Simulation summary

| compound | space group | system | method | remark | result |
|---|---|---|---|---|---|
| hydroxylated β-Ga2O3(010), with 5.8 terminal OH and 5.8 bridging OH per nm², after adsorbing 1.5 HF per nm² | - | 1.37 nm² cell | HSE06//r²SCAN+rVV10 | - | highest occupied state of the slab's upper half relative to the vacuum level -8.07 eV; vacuum-referenced CBM projected on the upper half of the slab -3.34 eV |
| amorphous multicomponent oxide with In, Ga and Zn cations in a mole ratio of 2:1:1 | - | O atom (bonded to 3 In and 1 Ga at 1.93 to 2.44 Å), defect-free, melt-quenched sample 4 | HSE06 on r²SCAN geometries | such values missed their lab check; a learned potential made the glass | electric quadrupole coupling constant C_Q of the O-17 nucleus -1.86 MHz |
| BN | F-43m | Sn atom occupying a B lattice site (Sn(B)), charge state +1, free-carrier scattering neglected, defect concentration 1 × 10²⁰ cm⁻³ | r²SCAN + T-matrix and Boltzmann transport | this method missed its lab check on dopants that give free carriers; the defect's scattering is probably a little low | κL (300 K, defect IFC perturbation only) 437 W/(m K) |
| OH-terminated amorphous SiO2 (4.1 OH nm⁻²) | - | reaction Ru(acac)2(CO)2 → Ru(acac)2(CO)* + CO (Ru(acac)2(CO)2 = bis(acetylacetonato)dicarbonylruthenium) at a full inhibitor layer of (dimethylamino)trimethylsilane (bound by SiMe3(NMe2) + H* → SiC3H9* + C2H7N; 2.8 per nm²), less one molecule per cell,, 1.45 nm² surface unit cell | rev-vdW-DF2//r²SCAN+rVV10 | not checked against measurements; an unconfirmed saddle; one patch of a glass that a learned potential made; the slab has a lower form | ETS − E(separated reactants) 1.53 eV; ΔETS, inhibited minus uninhibited surface, each at its best site 0.62 eV |
| monolayer GaSe-type AlS on a polar monolayer of α-In2Se3 | - | 2×2 on √3×√3 cells, rotated by 30°, the polar layer strained to fit, the polar layer's dipole towards GaSe-type AlS, which lies on its fourfold side | HSE06 on r²SCAN+rVV10 geometries | not checked against measurements | conduction band offset (GaSe-type AlS's edge minus the polar layer's) 0.198 eV; conduction band edge of GaSe-type AlS relative to the vacuum below the polar layer -5.342 eV |
| a free-standing (001) film of 8 cation layers cut from polar orthorhombic (Pca21) HfO2 | - | polar axis c, with 1 × (OH⁻ added on the positive face and H⁺ added on the negative face) per 26 Å² cell | one-shot HSE06 on r²SCAN+rVV10 orbitals and geometries | not checked against measurements; sensitive to the arrangement of H; the k-mesh can miss a band edge | Eea relative to the bulk conduction-band edge (positively polarised face) 1.47 eV; electron affinity from the bulk CBM at the negative polar surface 1.18 eV |
| gaseous HfMeCl3⁺ | - | doublet, cation of: trichloro(methyl)hafnium | ωB97X-D3(BJ) | - | Hirshfeld charge of the hafnium atom 0.82 e; Hirshfeld partial charge on the methyl (Me) ligand 0.37 e; partial charge per Cl atom (Hirshfeld) -0.06 e; net Hirshfeld spin population at the Hf site 0.21; CH3 spin population (Hirshfeld) 0.78; Hirshfeld spin on each Cl 0.00 |
| pristine copper (111) substrate | - | C atom (bonded to 3 H and C) of intact adsorbed BuNH2, surface concentration Γ = 1.14 nm⁻² | r²SCAN+rVV10 | - | C-H bond length (min) 1.09 Å; maximum C–H bond length 1.10 Å; C–C bond length 1.52 Å; z coordinate relative to the highest non-hydrogen atom of the slab without adsorbate 3.7 Å |
| aqueous [Ni(C3H4N2)(H2O)5]²⁺ | - | octahedral, triplet, ligand bound by 1 ring N, protonated at ring N; ligand, in any protonation state: pyrazole | ωB97M-V/SMD//B3LYP-D4 with no outer waters | - | WBI(Ni–N_ring) 0.24; smallest Wiberg bond order among the Ni–OH2 bonds 0.15; greatest Ni–Ow Wiberg index among the water ligands 0.16 |
| AuAl | P21/m | - | LAK | not checked against measurements | ballistic conductance per unit area across the (111) plane 0.539 ×10¹⁵ S/m²; mean ballistic G/A, averaged over all planes 0.550 ×10¹⁵ S/m² |
| 4H-SiC (P63mc) with B on 0.781% of the Si sites (3.8×10²⁰ cm⁻³) | - | periodic array of neutral dopants, site beside 4 C (hexagonal), at the undoped r2SCAN lattice, site symmetry 3m, no spin-orbit coupling | r2SCAN | not checked against measurements; another form is close in energy, and other methods may prefer it | valence band edge shift due to doping (lowest split component) -0.151 eV; spectral weight of the lowest VBM-derived level 15 %; valence band edge shift due to doping (second split component from the bottom) 0.080 eV; VBM spectral weight (second split component from the bottom) 83 % |
| bilayer van der Waals heterostructure of MoSe2 on WSe2 with parallel alignment and AbA BcB stacking order | - | registry given bottom first, anions in caps, strained to a shared lattice constant a, symmetric dual-gate FET doping, electronic T = 300 K, frozen ions | LDA | not checked against measurements | fractional carrier population of layer 1 from the bottom at a p-type doping of 3×10¹³ cm⁻² 0.51; fractional carrier population of layer 2 from the bottom at a p-type doping of 3×10¹³ cm⁻² 0.49; fractional carrier population of layer 1 from the bottom at a p-type doping of 1×10¹³ cm⁻² 0.51; fractional carrier population of layer 2 from the bottom at a p-type doping of 1×10¹³ cm⁻² 0.49; fractional carrier population of layer 1 from the bottom at a p-type doping of 0.3×10¹³ cm⁻² 0.51; fractional carrier population of layer 2 from the bottom at a p-type doping of 0.3×10¹³ cm⁻² 0.49 |
| amorphous In-Ga-Zn oxide (In:Ga:Zn = 1:3:6) | - | O atom (bonded to 1 Ga and 2 Zn; 2.81 Å from the defect) at an O vacancy (charge 0; the missing O was bonded to 1 Ga and 2 Zn; nearest metals Zn at 1.6 Å, Ga at 1.6 Å, Zn at 2.2 Å, Zn at 2.6 Å and Ga at 3.3 Å) | LAK on r²SCAN geometries | such values missed their lab check; a learned potential made the glass | electric quadrupole coupling constant C_Q of the O-17 nucleus 3.95 MHz |
| amorphous InGaZnO4 quenched at 3 K/ps | - | O atom (of a hydroxyl; neighbours Ga at 1.95 Å (which has 5 O), In at 2.14 Å (6 O); H at 0.982 Å; 0.98 Å from the defect) at interstitial H (charge +1; as a hydroxyl; nearest metals Ga at 2.3 Å, Ga at 2.7 Å, In at 2.8 Å, Zn at 2.9 Å and In at 3.0 Å), 1 eV broadening, energies calibrated against the measured ZnO peak | r²SCAN with half a core hole | not checked against measurements; a learned potential made the glass; includes a lasting rearrangement of the glass | maximum cross-section σ_max of the 1st of 3 O K-edge absorption peaks 0.59 Mb; O K-edge absorption cross section at the 2nd of 3 peaks 1.36 Mb; O K-edge XAS peak height (absolute cross section, 3rd of 3 peaks) 1.42 Mb |
| alpha-Al2O3 | R-3c | Ta atom occupying an Al lattice site (Ta(Al)), charge +2, atom: Al with 6 O at 1.81 to 2.07 Å, 2.8 Å from the defect | PBEsol ΔSCF on r²SCAN geometries | such values missed their lab check, which had only other elements | Al 2p BE shift vs. pristine crystal 1.06 eV |
| [Cu(C4H4NO2)(H2O)4]⁺ dissolved in water | - | square pyramidal, doublet, ligand bound by 1 amide N; ligand, in any protonation state: succinimidate | ωB97M-V/SMD//B3LYP-D4 with no outer waters | - | HOMO energy -10.390 eV; LUMO eigenvalue (state may have diffuse character) -0.910 eV; continuum solvation energy -328.8 kJ mol⁻¹; dipole moment relative to the centre of mass 10.69 D |
| TaSi2 | P6222 | random distribution of tantalum vacancies, Ta-site fraction 17%, overall site fraction 5.8/100 | PBEsol | - | RMS atomic displacement from lattice sites 0.10 Å; largest principal strain against the perfect crystal at equal volume (in any cell, uncertain by up to 2 points) 0.7 % |
| Ti(cyclo[CCHCHCHCH])Cl3 adsorbed on Si/Ti-terminated Ti5Si3(0001) | - | - | r²SCAN+rVV10//rev-vdW-DF2 | the same calculation in rev-vdW-DF2 missed its lab check; a bond is so stretched that an adsorbate may be little more than its pieces; run without spin, with rev-vdW-DF2's change with spin added; the program warned about an electronic state | energy of formation from Ti(s), CH4(g), HCl(g) and H2(g) -1.98 eV |
| gaseous TaOCl3 | - | name: trichlorooxotantalum | ωB97M-V//ωB97X-D3(BJ) | not checked against measurements | vertical ionization potential 11.97 eV; adiabatic IP 11.36 eV; VEA 1.30 eV; EA (adiabatic) 1.69 eV; vertical detachment energy of the anion 2.29 eV |
| Si–O hydrolysis assisted by H3PO4(aq) in borosilicate glass modeled as the Si(OH)3–OB(OH)2 cluster | - | 3 additional explicit water molecules, 1 M etchant, associative mechanism | PBE0-D3(BJ)/SMD//B3LYP-D4 | this method missed its lab check | ΔG‡ at 25 °C (maximum rise in G from the reactants or any prior minimum) 67.8 kJ mol⁻¹; log10 of the pseudo-first-order Eyring rate constant per bond in s⁻¹ at 25 °C and 1 mol/L etchant 0.9 |
| binding equilibrium C6H5O7³⁻ + [Sn(H2O)5]²⁺ ⇄ [Sn(C6H5O7)(H2O)]⁻ + 4 H2O (aqueous) | - | ligand, in any protonation state: citrate | PBE0-D3(BJ)/SMD//B3LYP-D4 with no outer waters | the same calculation in ωB97M-V/SMD missed its lab check; the method's mean absolute error on like measurements is 8.8 log units | log10 of the stability constant at 25 °C 30.5 |
| gas-phase dissociative electron attachment e⁻ + Hf(OEt)3 → Hf(OEt)2⁻ + OEt | - | - | r²SCAN-D4//ωB97X-D3(BJ) | not checked against measurements; a structure keeps a stray imaginary mode | thermochemical threshold at 0 K 4.70 eV |
| C | Fd-3m | Ba on a lattice site (Ba(C)) | DD-RSH-CAM | not converged with the cell's size | (2−/−) level relative to the valence band maximum 4.25 eV; (2−/−) level's depth below the conduction band minimum 1.31 eV |
| Si(100)-(2×1), with one H on each dimer atom | - | band of the Si-H stretch of SiH bonded to three Si (one mode per cell) at the reacting site after the step Si-H* + HfCp(NMe2)3 → Si-Hf(C5H5)(NMe2)2* + HNMe2, 1.2 nm² cell | rev-vdW-DF2 | the product may have lower forms | harmonic vibrational frequency 2059 cm^-1 |